First-principles data

Task: estimate the PBE result for Sb3Sr5 (P6_3/mcm, No. 193).
Answer: computed bandgap energy 0.00 eV

Task: estimate the PBE result for O3Ta2Ti (P4/mmm, No. 123).
Answer: computed bandgap energy 0.00 eV

Task: estimate the r²SCAN result for GaPSi3 (Cc, No. 9).
Answer: computed bandgap energy 0.88 eV

Q: What does r²SCAN give for H2Hf2IrNi (P-1, No. 2)?
A: The computed bandgap energy is 0.00 eV.

Q: What does r2SCAN+rVV10 give for LiSbF6 (R-3)?
A: The computed bandgap energy is 6.22 eV.

Q: What does DD-r2SCANH with spin-orbit coupling give for rock-salt BaO (Fm-3m)?
A: The computed bandgap energy is 4.24 eV.
When it is measured, the band gap is 4.0 eV (rocksalt).

Task: estimate the HSE06 result for NaTaS3 (Cmcm).
Answer: computed bandgap energy 0.53 eV

Q: What does r²SCAN give for TlTaO3 (I41md)?
A: The computed bandgap energy is 0.91 eV.

Task: estimate the HSE06 result for AsGe2 (R-3m, No. 166).
Answer: computed bandgap energy 0.00 eV

Q: What does DD-r2SCANH give for BeSO4 (Pc)?
A: The computed bandgap energy is 11.73 eV.

Task: estimate the r2SCANh result for Mg2NbO6Sc (R3, No. 146).
Answer: computed bandgap energy 5.21 eV

Q: What does PBE give for Ca6GePt3 (P6_3mc, No. 186)?
A: The computed bandgap energy is 0.00 eV.